Computed values

DD-r²SCAN + one-dimensional multiphonon theory with HSE06 coupling predicts that Zn on Al's site next to interstitial H in alpha-Al2O3 [R-3c] (net spin 1 μB at charge +1 and 0 μB at charge 0) (remark: the carrier changes its orbital on the way; from an extrapolated curve; such values missed their lab check badly, and real capture can be far faster) has a direct multiphonon hole capture cross-section at 300 K, charge state 0 of 3e-15 cm².

HISS + one-dimensional multiphonon theory with HSE06 coupling predicts that a vacancy of Se in zinc-blende ZnSe [F-43m] (net spin 0 μB at charge +2 and 1 μB at charge +1) (remark: one charge is never the lowest (negative U); one vibration describes it poorly; from an extrapolated curve; such values missed their lab check badly, and real capture can be far faster) has a direct multiphonon hole capture cross-section at 300 K, charge state +1 of 6.9e-22 cm².

HISS + one-dimensional multiphonon theory with HSE06 coupling gives the B_Si–Mn_i complex in diamond cubic Si [Fd-3m, No. 227] (N↑ − N↓ equivalent to 5 μB at q = +1 and 4 μB at q = 0) (remark: from an extrapolated curve; other routes probably dominate; such values missed their lab check badly, and real capture can be far faster) a direct nonradiative multiphonon electron capture cross section at T = 300 K, initial charge state +1 of 5.6e-16 cm².

HSE06 + one-dimensional multiphonon theory predicts that the Sn_Y defect in bixbyite O3Y2 (Y site surrounded by 6 O atoms averaging 2.28 Å away, m_tot(q = +1) = 0 μB, m_tot(q = 0) = 1 μB) (remark: one charge is never the lowest (negative U); from an extrapolated curve; near or past the s-wave limit, so it only shows fast capture; such values missed their lab check badly, and real capture can be far faster) has a direct nonradiative multiphonon electron capture cross section at T = 300 K, initial charge state +1 of 3.8e-12 cm², a direct nonradiative multiphonon electron capture cross section at T = 150 K, initial charge state +1 of 8e-12 cm², a direct nonradiative multiphonon electron capture cross section at T = 450 K, initial charge state +1 of 2.3e-12 cm², a nonradiative electron capture coefficient at 300 K, direct multiphonon emission, for a center initially in charge state +1 of 6.2e-05 cm³/s and an E_σ for electron capture near 300 K, initial charge state q = +1 of -0.03 eV.

DD-r²SCAN + one-dimensional multiphonon theory with HSE06 coupling gives Ir on Zr's site in monoclinic ZrO2 [P21/c] (net spin 2 μB at charge +1 and 1 μB at charge 0) (remark: the spin is unsure; the host also self-traps holes; from an extrapolated curve; depends on where the coupling is taken; such values missed their lab check badly, and real capture can be far faster) a direct multiphonon hole capture cross-section at 300 K, charge state 0 of 9.4e-20 cm².

DD-r²SCAN + one-dimensional multiphonon theory with HSE06 coupling gives the V_Al–V_N complex in wurtzite AlN (N↑ − N↓ equivalent to 0 μB at q = 0 and 1 μB at q = -1) (remark: a lower electronic state was found; depends on where the coupling is taken; such values missed their lab check badly, and real capture can be far faster) a direct nonradiative multiphonon electron capture cross section at T = 300 K, initial charge state 0 of 3.9e-24 cm².

r²SCAN + one-dimensional multiphonon theory with HSE06 coupling gives the O_C–V_C complex in 4H-CSi [P63mc, No. 186] (h and k C sites, moment 0 μB for q = 0 and 1 μB for q = -1, metastable structure for q = 0) (remark: such values missed their lab check badly, and real capture can be far faster) a direct nonradiative multiphonon electron capture cross section at T = 300 K, initial charge state 0 of 7e-16 cm².

r²SCAN + one-dimensional multiphonon theory with HSE06 coupling gives S on O's site next to a vacancy of O in beta-Ga2O3 [C2/m] (on the O site with 3 Ga neighbours at a mean 1.91 Å and the O site with 4 Ga neighbours at a mean 2.01 Å, net spin 1 μB at charge +3 and 0 μB at charge +2) (remark: one charge is never the lowest (negative U); the same atoms are lower as another defect; the pair isn't bound at some charges; one charge would lose its carrier to a band; from an extrapolated curve; other routes probably dominate; such values missed their lab check badly, and real capture can be far faster) a direct nonradiative multiphonon electron capture cross section at T = 300 K, initial charge state +3 of 4e-22 cm².

HISS + one-dimensional multiphonon theory with HSE06 coupling gives the Zr_C defect in diamond (C) (N↑ − N↓ equivalent to 0 μB at q = 0 and 1 μB at q = -1) (remark: such values missed their lab check badly, and real capture can be far faster) a direct nonradiative multiphonon electron capture cross section at T = 300 K, initial charge state 0 of 5.9e-15 cm².

DD-r²SCAN + one-dimensional multiphonon theory with HSE06 coupling predicts that the Mn_Al defect in rhombohedral AlLaO3 [R-3c, No. 167] (N↑ − N↓ equivalent to 4 μB at q = 0 and 5 μB at q = -1) (remark: depends on where the coupling is taken; such values missed their lab check badly, and real capture can be far faster) has a direct nonradiative multiphonon electron capture cross section at T = 300 K, initial charge state 0 of 2e-17 cm².

DD-r²SCAN + one-dimensional multiphonon theory with HSE06 coupling gives the Tc_Si defect in beta-N4Si3 (total spin moment of 1 μB in the -2 charge state and 0 μB in the -3 charge state, with a metastable structure in the -3 charge state) (remark: one charge is never the lowest (negative U); a lower electronic state was found; the repulsion is overstated; such values missed their lab check badly, and real capture can be far faster) a direct nonradiative multiphonon electron capture cross section at T = 300 K, initial charge state -2 of 8.6e-20 cm².

r²SCAN + one-dimensional multiphonon theory with HSE06 coupling gives the Al_Hf defect in ordered Hf0.5Zr0.5O2 [Pc, No. 7] (N↑ − N↓ equivalent to 2 μB at q = +1 and 1 μB at q = 0) (remark: the same atoms are lower as another defect; one charge would lose its carrier to a band; the host also self-traps holes; from an extrapolated curve; such values missed their lab check badly, and real capture can be far faster) a direct multiphonon hole capture cross-section at 300 K, charge state 0 of 1.4e-20 cm².

HSE06 + one-dimensional multiphonon theory gives the Mn_Ga–V_N complex in alpha-GaN (N↑ − N↓ equivalent to 3 μB at q = +2 and 4 μB at q = +1) (remark: such values missed their lab check badly, and real capture can be far faster) a direct multiphonon hole capture cross-section at 300 K, charge state +1 of 1.3e-18 cm², a direct multiphonon hole capture cross-section at 150 K, charge state +1 of 3.2e-19 cm², a direct multiphonon hole capture cross-section at 450 K, charge state +1 of 2.3e-18 cm², a direct multiphonon hole capture coefficient at 300 K for the defect in charge state +1 of 1.3e-11 cm³/s and an activation energy of the hole capture cross section near 300 K for charge state +1 of 0.04 eV.

HISS + one-dimensional multiphonon theory with HSE06 coupling predicts that the La_Hf–Zr_Hf complex in monoclinic HfO2 [P21/c, No. 14] (N↑ − N↓ equivalent to 2 μB at q = +1 and 1 μB at q = 0) (remark: the host also self-traps holes; from an extrapolated curve; near or past the s-wave limit, so it only shows fast capture; such values missed their lab check badly, and real capture can be far faster) has a direct multiphonon hole capture cross-section at 300 K, charge state 0 of 8e-15 cm².

r²SCAN + one-dimensional multiphonon theory with HSE06 coupling gives the C_O–Li_i complex in alpha-quartz O2Si (total spin moment of 1 μB in the +2 charge state and 2 μB in the +1 charge state, with a metastable structure in the +1 charge state) (remark: one charge is never the lowest (negative U); the pair isn't bound at some charges; one vibration describes it poorly; from an extrapolated curve; near or past the s-wave limit, so it only shows fast capture; such values missed their lab check badly, and real capture can be far faster) a direct nonradiative multiphonon electron capture cross section at T = 300 K, initial charge state +2 of 2.4e-13 cm².

DD-r²SCAN + one-dimensional multiphonon theory with HSE06 coupling predicts that the Hg_Mg defect in rock-salt MgO (N↑ − N↓ equivalent to 0 μB at q = 0 and 1 μB at q = -1) (remark: from an extrapolated curve; near or past the s-wave limit, so it only shows fast capture; such values missed their lab check badly, and real capture can be far faster) has a direct nonradiative multiphonon electron capture cross section at T = 300 K, initial charge state 0 of 1.3e-13 cm².

DD-r²SCAN + one-dimensional multiphonon theory with HSE06 coupling gives the Hg_Sn defect in rutile O2Sn [P42/mnm, No. 136] (N↑ − N↓ equivalent to 1 μB at q = -1 and 0 μB at q = -2) (remark: such values missed their lab check badly, and real capture can be far faster) a direct nonradiative multiphonon electron capture cross section at T = 300 K, initial charge state -1 of 1.7e-18 cm².

HSE06 + one-dimensional multiphonon theory gives Si on Hf's site in HfSiO4 [I41/amd] (net spin 2 μB at charge +2 and 1 μB at charge +1) (remark: the same atoms are lower as another defect; a real capture probably passes through an excited state; such values missed their lab check badly, and real capture can be far faster) a direct multiphonon hole capture cross-section at 300 K, charge state +1 of 2.4e-21 cm², a direct multiphonon hole capture cross-section at 150 K, charge state +1 of 9.2e-23 cm², a direct multiphonon hole capture cross-section at 450 K, charge state +1 of 1.2e-20 cm², a direct multiphonon hole capture coefficient at 300 K for the defect in charge state +1 of 1.4e-14 cm³/s and an activation energy of the hole capture cross section near 300 K for charge state +1 of 0.11 eV.

DD-r²SCAN + one-dimensional multiphonon theory with HSE06 coupling predicts that the V_W defect in 2H-Se2W [P63/mmc, No. 194] (total spin moment of 2 μB in the 0 charge state and 3 μB in the -1 charge state, with a metastable structure in the 0 charge state) (remark: the spin is unsure; the carrier changes its orbital on the way; from an extrapolated curve; other routes probably dominate; such values missed their lab check badly, and real capture can be far faster) has a direct multiphonon hole capture cross-section at 300 K, charge state -1 of 7.2e-21 cm².

DD-r²SCAN + one-dimensional multiphonon theory with HSE06 coupling predicts that the Pd_Cd defect in zinc-blende CdTe (N↑ − N↓ equivalent to 3 μB at q = +1 and 2 μB at q = 0) (remark: from an extrapolated curve; near or past the s-wave limit, so it only shows fast capture; such values missed their lab check badly, and real capture can be far faster) has a direct multiphonon hole capture cross-section at 300 K, charge state 0 of 6.6e-14 cm².

r²SCAN + one-dimensional multiphonon theory with HSE06 coupling gives the P_O defect in wurtzite OZn (N↑ − N↓ equivalent to 0 μB at q = +1 and 1 μB at q = 0) (remark: one charge is never the lowest (negative U); the spin is unsure; a lower electronic state was found; one vibration describes it poorly; other routes probably dominate; such values missed their lab check badly, and real capture can be far faster) a direct nonradiative multiphonon electron capture cross section at T = 300 K, initial charge state +1 of 2.9e-22 cm².

DD-r²SCAN + one-dimensional multiphonon theory with HSE06 coupling gives the Mn_Ga defect in cubic GaP (N↑ − N↓ equivalent to 4 μB at q = 0 and 5 μB at q = -1) (remark: from an extrapolated curve; other routes probably dominate; such values missed their lab check badly, and real capture can be far faster) a direct multiphonon hole capture cross-section at 300 K, charge state -1 of 1.1e-15 cm².

DD-r²SCAN + one-dimensional multiphonon theory with HSE06 coupling gives the Cu_Ti defect in rutile (O2Ti) (N↑ − N↓ equivalent to 2 μB at q = -1 and 1 μB at q = -2) (remark: depends on the cell's size; the host also self-traps holes; other routes probably dominate; such values missed their lab check badly, and real capture can be far faster) a direct multiphonon hole capture cross-section at 300 K, charge state -2 of 8.1e-18 cm².

r²SCAN + one-dimensional multiphonon theory with HSE06 coupling predicts that the Ru_Ti defect in tetragonal O3SrTi [I4/mcm, No. 140] (N↑ − N↓ equivalent to 3 μB at q = +1 and 2 μB at q = 0) (remark: depends on the cell's size; may include a distortion of the host itself; depends on where the coupling is taken; such values missed their lab check badly, and real capture can be far faster) has a direct multiphonon hole capture cross-section at 300 K, charge state 0 of 3.8e-18 cm².

HSE06 + one-dimensional multiphonon theory predicts that the Zn_Ga–V_Ga complex in zinc-blende AsGa (N↑ − N↓ equivalent to 0 μB at q = -2 and 1 μB at q = -3) (remark: the same atoms are lower as another defect; the spin is unsure; a lower electronic state was found; the pair isn't bound at some charges; one vibration describes it poorly; such values missed their lab check badly, and real capture can be far faster) has a direct nonradiative multiphonon electron capture cross section at T = 300 K, initial charge state -2 of 5.5e-17 cm², a direct nonradiative multiphonon electron capture cross section at T = 150 K, initial charge state -2 of 1.2e-17 cm², a direct nonradiative multiphonon electron capture cross section at T = 450 K, initial charge state -2 of 8.6e-17 cm², a nonradiative electron capture coefficient at 300 K, direct multiphonon emission, for a center initially in charge state -2 of 2.6e-09 cm³/s and an E_σ for electron capture near 300 K, initial charge state q = -2 of 0.04 eV.

r²SCAN + one-dimensional multiphonon theory with HSE06 coupling gives the Cd_Ge defect in rutile GeO2 [P42/mnm, No. 136] (N↑ − N↓ equivalent to 2 μB at q = 0 and 1 μB at q = -1) (remark: from an extrapolated curve; other routes probably dominate; such values missed their lab check badly, and real capture can be far faster) a direct nonradiative multiphonon electron capture cross section at T = 300 K, initial charge state 0 of 3e-23 cm² and a direct multiphonon hole capture cross-section at 300 K, charge state -1 of 3e-22 cm².

HISS + one-dimensional multiphonon theory with HSE06 coupling predicts that the Al_Ga–V_Ga complex in GaInO4Zn [P2/m, No. 10] (cation-ordered cell, M = 1 μB at charge -2, M = 0 μB at charge -3, metastable structure in charge state -3) (remark: the carrier changes its orbital on the way; from an extrapolated curve; other routes probably dominate; near or past the s-wave limit, so it only shows fast capture; such values missed their lab check badly, and real capture can be far faster) has a direct multiphonon hole capture cross-section at 300 K, charge state -3 of 2.8e-14 cm².

r²SCAN + one-dimensional multiphonon theory with HSE06 coupling gives the P_Si–V_Ge complex in zinc-blende Si0.5Ge0.5 [F-43m, No. 216] (ordered alloy, total magnetic moment 1 μB for q = 0 and 0 μB for q = -1) (remark: the same atoms are lower as another defect; the carrier changes its orbital on the way; from an extrapolated curve; such values missed their lab check badly, and real capture can be far faster) a direct nonradiative multiphonon electron capture cross section at T = 300 K, initial charge state 0 of 1.7e-24 cm².

HISS + one-dimensional multiphonon theory with HSE06 coupling gives the B_i defect in c-BN (N↑ − N↓ equivalent to 1 μB at q = 0 and 0 μB at q = -1) (remark: such values missed their lab check badly, and real capture can be far faster) a direct nonradiative multiphonon electron capture cross section at T = 300 K, initial charge state 0 of 5.7e-20 cm².